Computed values

| crystal | symmetry | system | method | result |
|---|---|---|---|---|
| MgHg2Te3 | Imm2 | (010) surface, 13.8 Å film | LAK | electron affinity 4.23 eV |
| NbCo | Pnma | (001) surface, 10.0 Å film | HSE06 | density of states within about 0.2 eV of the Fermi level 0.494 states/eV per atom |
| (100)-oriented CuScSSe surface | C2/m | film thickness 18.6 Å | HISS | calculated band gap 2.14 eV |
| Al2Zn3Se6 | R3 | - | MACE-MPA-0 (machine-learned potential) | elastic constant C44 22.41 GPa; Poisson's ratio (Hill average) 0.276 |